Calculated properties

*N(CH3)3 → *CH3N(CH2)CH3 + *H over Ru(0001) by rev-vdW-DF2 → r(C···H) of the scissile bond in the transition structure 1.51 Å, rigid-slab imaginary frequency at the first-order saddle point, given as a positive number 991 cm^-1, q_Bader(ads) at the TS -0.06 e, ZPE(TS) − ZPE(reactant state) -0.16 eV